DFT results

ωB97X-D3(BJ) run on abstraction reaction NbBr5 + H → NbBr4 + HBr in the gas phase finished: entropy of activation at 298 K and 1 bar (doublet pathway, from separated reactants) = -78.0 J/(mol K), zero-point energy of the doublet transition state relative to the separated reactants = 2.7 kJ/mol
ωB97X-D3(BJ) run on homogeneous gas-phase silylation step Al(CH3)3 + SiH2Cl2 → Al(SiHCl2)(CH3)2 + CH4 finished: activation entropy at 298 K and 1 bar relative to the separated reactants on the singlet surface = -160.7 J/(mol K), ZPE correction to the singlet barrier height measured from the isolated reactants = 1.8 kJ/mol
ωB97X-D3(BJ) run on gas-phase abstraction Ru(C2H5)Cp(CO)2 + H → Ru(CH3CH)Cp(CO)2 + H2 finished: entropy of activation at 298 K and 1 bar (doublet pathway, from separated reactants) = -96.9 J/(mol K), zero-point energy of the doublet transition state relative to the separated reactants = -6.3 kJ/mol
ωB97X-D3(BJ) run on gas-phase silylation ScCp3 + SiH4 → Sc(SiH3)Cp2 + CpH finished: activation entropy at 298 K and 1 bar relative to the separated reactants on the singlet surface = -140.5 J/(mol K), ZPE correction to the singlet barrier height measured from the isolated reactants = 0.5 kJ/mol
ωB97X-D3(BJ) run on RuOF4 + HCl → Ru(OH)ClF4 (addition, gas phase) (remark: spin-contaminated) finished: entropy change from separated reactants to the triplet-path TS at 298 K and 1 bar = -125.1 J/(mol K), zero-point vibrational energy (ZPVE) contribution to the enthalpy of activation from the isolated reactants on the triplet surface = -5.3 kJ/mol
ωB97X-D3(BJ) run on gas-phase reaction HfCp2Cl2 + SiH(NH2)3 → HfHCpCl2 + Si(NH2)3(cyclo[CHCHCHCHCH]), second reactant: a molecular model of a hydride on nitride; surface modeled: silicon nitride finished: activation entropy at 298 K and 1 bar relative to the separated reactants on the singlet surface = -195.1 J/(mol K), ZPE correction to the singlet barrier height measured from the isolated reactants = 1.3 kJ/mol
ωB97X-D3(BJ) run on the gas-phase reaction MoOF4 + SiH3OH → MoO(OSiH3)F3 + HF, second reactant: a molecular model of a lone silanol, in its smallest model; surface modeled: silica finished: activation entropy at 298 K and 1 bar relative to the separated reactants on the singlet surface = -157.1 J/(mol K), ZPE correction to the singlet barrier height measured from the isolated reactants = -3.4 kJ/mol
ωB97X-D3(BJ) run on gas-phase reaction Si(OCH3)3(CH2CH2CH3) + SiF(OH)(OSiH3)2 → Si(OCH3)2(CH2CH2CH3)(OSiF(OSiH3)2) + CH3OH, second reactant: a molecular model of a silanol beside a fluoride; surface modeled: silica finished: activation entropy at 298 K and 1 bar relative to the separated reactants on the singlet surface = -262.7 J/(mol K), ZPE correction to the singlet barrier height measured from the isolated reactants = 3.8 kJ/mol
ωB97X-D3(BJ) run on gas-phase reaction TiCl4 + cyclo[CH2SiH2CH2SiH2] → Ti(CH2SiH2CH2SiH2Cl)Cl3, second reactant: a molecular model of a carbosilane ring of two Si; surface modeled: a low-k organosilicate (remark: another of the model's groups binds in the highest saddle, which may lie too low) finished: activation entropy at 298 K and 1 bar relative to the separated reactants on the singlet surface = -172.8 J/(mol K), ZPE correction to the singlet barrier height measured from the isolated reactants = 6.4 kJ/mol
ωB97X-D3(BJ) run on the gas-phase reaction SiCl(CH3)3 + cyclo[CH2SiH2CH2SiH2] → Si(CH3)3(CH2SiH2CH2SiH2Cl), second reactant: a molecular model of a carbosilane ring of two Si; surface modeled: a low-k organosilicate (remark: another of the model's groups binds in the highest saddle, which may lie too low) finished: activation entropy at 298 K and 1 bar relative to the separated reactants on the singlet surface = -185.9 J/(mol K), ZPE correction to the singlet barrier height measured from the isolated reactants = 9.8 kJ/mol
ωB97X-D3(BJ) (ωB97X-V for some structures) run on the gas-phase silylation MoOCl4 + SiH4 → MoO(SiH3)Cl3 + HCl finished: activation entropy at 298 K and 1 bar relative to the separated reactants on the singlet surface = -135.7 J/(mol K), ZPE correction to the singlet barrier height measured from the isolated reactants = -1.0 kJ/mol
ωB97X-D3(BJ) run on protonolysis reaction MoF5(g) + HI(g) → MoF4I(g) + HF(g) finished: entropy of activation at 298 K and 1 bar (doublet pathway, from separated reactants) = -153.1 J/(mol K), zero-point energy of the doublet transition state relative to the separated reactants = 1.3 kJ/mol